When SrCeO3 (Pnma) is calculated with LDA, the static dielectric constant κ (at 0 K) is 24.2. When acetic acid adsorbed on chlorinated rutile TiO2(110), with 2.6 terminal Cl and 2.6 bridging Cl per nm² (molecular adsorption, coverage 0.87 nm⁻²) is calculated with r2SCAN+rVV10, the Bader charge on the adsorbate (net, positive for electron loss) is 0.06 e and the adsorption-induced change in vacuum level, ΔE_vac is -0.95 eV. When SiF* + * → F* + Si* on Si-terminated tetragonal WSi2(112), with * a surface site is calculated with r2SCAN+rVV10//rev-vdW-DF2 (remark: the same calculation in rev-vdW-DF2 missed its lab check; the surface itself rearranges), the forward barrier E_a,fwd, referenced to the adsorbed reactant is 0.96 eV. When the point defect Ta(Hf) in ferroelectric orthorhombic HfO2 (net spin moment: 0 μB for charge +1, 1 μB for charge 0) is calculated with r2SCAN + one-dimensional multiphonon theory with HSE06 coupling (remark: from an extrapolated curve; other routes probably dominate; near or past the s-wave limit, so it only shows fast capture; such values missed their lab check badly, and real capture can be far faster), the electron capture cross-section σ_n at 300 K via direct multiphonon emission, defect charge q = +1 before capture is 3.5e-14 cm². When Ir(EtCp)(CO) adsorbed on Ir(111) is calculated with r2SCAN+rVV10//rev-vdW-DF2 (remark: the same calculation in rev-vdW-DF2 missed its lab check), the formation energy w.r.t. Ir(s) + CH4(g) + H2O(g) + H2(g) is 7.36 eV. When the point defect Fe(Ga) in monoclinic InGaZnO4 (P2/m) (Ga and Zn ordered in rows, charge 0, spin 5/2, about Cs symmetry, nucleus: O with 1 Ga at 1.88 Å, 1 Fe at 1.92 Å and 1 Zn at 1.99 Å, 1.92 Å from the atom with the most spin, mean of 2 alike) is calculated with HSE06, the ¹⁷O Fermi contact term is -12.4 MHz, the ¹⁷O anisotropic HFCC A_aniso (A∥ = A_iso + 2A_aniso) is -2.14 MHz, the eQV_zz/h at the ¹⁷O nucleus is 4.20 MHz, the η is 0.51, the net spin within the atom's Voronoi cell is 0.143 electrons and the s-projected spin magnetization within the atom's PAW sphere is 0.008 electrons. We ran ωB97X-D3(BJ) on gaseous BF3 and found that its total dipole moment is 0.00 D. When the reaction Al(N(CH3)2)2(Cp)* → Al(N(CH3)2)(Cp)* + N(CH3)2* on Al-terminated Al3Ti(110) is calculated with optB88-vdW//rev-vdW-DF2 (remark: this method puts whole depositions too far uphill), the ΔE of reaction with adsorbates at infinite separation is -0.39 eV. We ran r2SCAN+rVV10 on Sc- and F-doped o-ZrO2 (Pca2₁), Sc on 3.12% of cation sites and F on 1.56% of anion sites (zero pressure, one Zr31ScO63F SQS) and found that its ECN(Sc) is 6.9, its mean bond length around Sc is 2.148 Å, its ECN(Zr) is 6.7, its mean bond length around Zr is 2.146 Å, its ECN(O) is 3.4 and its mean bond length around O is 2.144 Å. We ran r2SCAN-D4/SMD//B3LYP-D4 with 12 explicit outer waters on the complexation equilibrium [Zn(C6H4O2)(H2O)4](aq) + C6H4O2²⁻(aq) ⇌ [Zn(C6H4O2)2(H2O)]²⁻(aq) + 3 H2O (ligand, in any protonation state: catecholate) (remark: the same calculation in ωB97M-V/SMD missed its lab check; the method's mean absolute error on like measurements is 1.9 log units) and found that its decadic logarithm of the complexation constant at 25 °C is 8.7. We ran HSE06 on r2SCAN geometries on Si3N4 (P63/m) (β-Si3N4-type structure, in tension along [2-1-13], other stresses relaxed) (remark: on a coarse k-mesh that may miss the band edges) and found that its energy gap E_g at the strain of maximum r2SCAN stress is 3.96 eV. When CHCOH adsorbed on the Ru (0001) facet is calculated with rev-vdW-DF2 (remark: this method missed its lab check), the adsorption energy ΔE_ads (exothermic negative) is -3.66 eV and the formation energy referenced to gas-phase CH4, H2O and H2 is 1.83 eV. When an isolated pair of neutral Sc and Rb atoms (lowest electronic state found, classical scattering by the repulsive part of the potential, by centre-of-mass energy) is calculated with scalar-relativistic ωB97M-V (remark: not checked against measurements), the MTCS at 100 eV is 4.39 Å², the MTCS at 300 eV is 2.55 Å², the MTCS at 1000 eV is 1.26 Å² and the MTCS at 3000 eV is 0.606 Å². When Ru on Al's site at the superlattice intrinsic stacking fault on (111) in cubic Al3Sc (Pm-3m) (one half-crystal displaced by 1/3[-1-12] relative to the other) is calculated with r2SCAN (remark: not checked against measurements; the reference site may not be converged), the ΔE_seg (site adjacent to the fault plane, nearest position, negative = segregation favored) is -0.335 eV and the change in fault energy per 1% of sites, estimated for a dilute random solid solution is -13.8 mJ/m². We ran transition-state theory on r2SCAN+rVV10 on the reaction [C4H6O2]H* + RuO4 → [C4H6O2]ORuO2(OH)* at a full inhibitor layer of butanoic acid (bound by nPrCOOH → C4H7O2* + ½ H2; 6.1 per nm²) on bare Cu(111) slab (in-plane cell area 1.48 nm², pressure of the gas 10 Pa) (remark: not checked against measurements; an unconfirmed saddle; the adsorbed precursor is ionized, so this holds only at about one per cell; with estimated vibrations) and found that its log10 of the net rate per site in s⁻¹ at 150 °C, ignoring competing reactions is -6.7, its log10 of the net rate per site in s⁻¹ at 250 °C, ignoring competing reactions is -5.4 and its log10 of the net rate per site in s⁻¹ at 350 °C, ignoring competing reactions is -4.5. When a substitutional As atom in the top layer of Rh(111) is calculated with r2SCAN+rVV10 on rescaled rev-vdW-DF2 geometries (remark: the same calculation in rev-vdW-DF2 missed its lab check on pure metals; the slab may have a lower magnetic state), the substitutional impurity formation energy (μ_As set by gaseous AsH3 minus 3/2 H2, μ_Rh by bulk solid Rh) is -2.20 eV and the segregation energy ΔE_seg referenced to a like site 4.3 Å beneath the surface (negative values favour this site) is -1.54 eV. We ran r2SCAN + a Boltzmann size-effect model on tetragonal ZrNi2Si2 (I4/mmm) (single-crystalline, (110) top surface, I ∥ [1-10], specularity parameter p = 0 at all surfaces) (remark: not checked against measurements; its bulk resistivity comes from a calculation that missed its lab check) and found that its electrical resistivity as a 5 nm thin film at 295 K is 24.2 uOhm cm, its electrical resistivity as a 10 nm thin film at 295 K is 20.1 uOhm cm and its electrical resistivity as a 20 nm thin film at 295 K is 17.9 uOhm cm. We ran HSE06 (partly with r2SCAN force constants) + T-matrix and Boltzmann transport on the point defect H(N) in 2H-AlN (direction-averaged, neutral vacancy-interstitial-type complex with hydrogen off-center) (remark: the same calculation in r2SCAN missed its lab check) and found that its threshold defect concentration (10% decrease in lattice thermal conductivity κ_lat, 300 K) is 3.9e+18 cm^-3 and its threshold defect concentration (50% decrease in lattice thermal conductivity κ_lat, 300 K) is 5.4e+19 cm^-3. We ran PBEsol on a nearest-neighbor Cl(F)–V(F) pair in fluorite CaF2 (minimum-energy geometry along the jump path) (remark: not checked against measurements) and found that its defect relaxation volume in charge state +1 at E_F = E_VBM is 15.3 Å^3 and its relaxation volume at charge +1, Fermi level at the bottom of the conduction band is 26.2 Å^3. We ran optB88-vdW//rev-vdW-DF2 on monoclinic MoP4 (C2/c) (remark: not checked against measurements) and found that its ΔH_f(298 K) from Mo(s) and P(s, black), harmonic approximation is -0.341 eV per atom. We ran PBEsol on HSE06 geometries on a nearest-neighbor V(O)–V(O) pair in cubic Y2O3 (spin-1/2 center with charge -1 and roughly C2 symmetry) and found that its spin population summed over all O atoms is 0.28 electrons and its spin population summed over all Y atoms is 0.72 electrons. We ran scalar-relativistic r2SCAN on the As + Mo system (two neutral atoms in free space) (lowest electronic state found, interaction energy divided by the bare nuclear Coulomb repulsion) (remark: not checked against measurements) and found that its ratio of the interatomic potential to the unscreened nuclear Coulomb repulsion at 0.7 Å is 0.0226, its ratio of the interatomic potential to the unscreened nuclear Coulomb repulsion at 0.8 Å is 0.0157, its ratio of the interatomic potential to the unscreened nuclear Coulomb repulsion at 0.9 Å is 0.0112, its ratio of the interatomic potential to the unscreened nuclear Coulomb repulsion at 1 Å is 0.00805, its ratio of the interatomic potential to the unscreened nuclear Coulomb repulsion at 1.1 Å is 0.00574 and its ratio of the interatomic potential to the unscreened nuclear Coulomb repulsion at 1.2 Å is 0.00409. We ran r2SCAN+rVV10 on an adsorbed Pt3 cluster on the basal plane of monolayer 1T-SnS2 (lowest-energy configuration found, surface reaction allowed) (remark: this method missed its lab check; it reacts with the surface, and a lower structure may well be missing) and found that its energy released per atom when isolated adatoms aggregate into the cluster (positive if exothermic) is 0.68 eV, its ΔE per atom relative to bulk metal is 0.46 eV and its average binding energy per atom of the supported cluster, free-atom reference (positive = bound) is 5.65 eV. We ran PBEsol on the point defect Li(i) in wurtzite GaN (minimum-energy geometry along the jump path) (remark: not checked against measurements) and found that its defect relaxation volume in charge state +1 at E_F = E_VBM is 5.4 Å^3 and its relaxation volume at charge +1, Fermi level at the bottom of the conduction band is 11.0 Å^3. When a vacancy on Ga's site in beta-Ga2O3 (C2/m) (tetrahedral Ga position, defect charge -3, defect conc. 1E20/cm³, carrier–phonon scattering omitted, directional avg.) is calculated with PBEsol (partly with r2SCAN force constants) + T-matrix and Boltzmann transport (remark: the same calculation in r2SCAN missed its lab check on dopants that give free carriers; the defect's scattering is probably a little low; the change in the bonds probably reaches beyond the atoms calculated; a lower structure may have been missed; this charge state may not be the stable one), the k_L (T = 200 K) is 17.7 W/m·K, the k_L (T = 400 K) is 9.58 W/m·K and the k_L (T = 600 K) is 6.70 W/m·K. We ran RPBE + transition-state theory with a kT/h prefactor on a Si3≡Si• dangling bond near the HfSiO4/Si(001) interface (0.5 Å into the Si from interface 2, the lower (001) face of Si against HfSiO4, total charge 0, reaction: Si-H → bare Si + H in a nearby bond) (remark: one path at one site in one model; the same calculation in HSE06 missed its lab check) and found that its log10 k_f (k_f in s⁻¹, ZPE-corrected) at 125 °C is -15.0, its log10 k_f (k_f in s⁻¹, ZPE-corrected) at 400 °C is -3.4, its base-10 logarithm of the reverse rate constant (s⁻¹) including zero-point energy at 125 °C is 7.5 and its base-10 logarithm of the reverse rate constant (s⁻¹) including zero-point energy at 400 °C is 9.9. We ran rev-vdW-DF2 on solid Mg(C8H21N2Si)2 (C8H21N2Si has SMILES CN(C)CCC[N-][Si](C)(C)C) (molecular crystal, SG P-1, 4 f.u./primitive cell) and found that its volumetric mass density is 1.057 g/cm³. When the S impurity in a Σ13 [001](510) symmetric tilt boundary of BCC Mo (interstitial solute, 3.95×10¹⁴ atoms/cm²) is calculated with r2SCAN + Landauer transport (remark: this method missed its lab check on pure metals' clean boundaries; may not be converged), the added area-specific resistance vs. the undoped boundary is 0.403 fΩ m², the areal resistance is 0.991 fΩ m², the average probability of electron reflection is 55.0 % and the area-normalized Landauer conductance is 0.5555 ×10¹⁵ S/m². We ran rev-vdW-DF2 on the band of the Si-O stretch of OH bonded to Ga and Si (mixed with the motion of the slab's own bonds; one mode per cell) at the reacting site after the step O-H* + GaMe3 → O-GaMe2* + CH4 on low-cristobalite SiO2(101) (single-silanol coverage: 4.9 nm⁻²) (simulation cell of 1.6 nm²) (remark: such values missed their lab check in r2SCAN+rVV10; the product may have lower forms) and found that its ν̃_harm is 833 cm^-1. When the gas-phase reaction SbMe2(NH2) → SbMe2 + NH2 is calculated with PBE0-D3(BJ) (remark: not checked against measurements), the bond-breaking enthalpy at 298 K is 267.6 kJ mol⁻¹ and the molar reaction entropy Δ_rS_m at 298 K and 1 bar is 150 J/(mol K). When the gas-phase dissociation AlMe2(NH3)⁺ → AlMe2⁺ + NH3 is calculated with ωB97M-V//ωB97X-D3(BJ) (remark: not checked against measurements), the 0 K dissociation energy is 2.06 eV. We ran transition-state theory on CCSD(T)//PBE0-D3(BJ) on the gas-phase reaction Pb(OtBu)2 → Pb(OH)(OtBu) + Me2C=CH2 (remark: not checked against measurements) and found that its log10 of the high-pressure-limit unimolecular rate constant k∞ in s⁻¹ at 200 °C is -13.7, its log10 of the high-pressure-limit unimolecular rate constant k∞ in s⁻¹ at 300 °C is -8.9 and its log10 of the high-pressure-limit unimolecular rate constant k∞ in s⁻¹ at 400 °C is -5.5.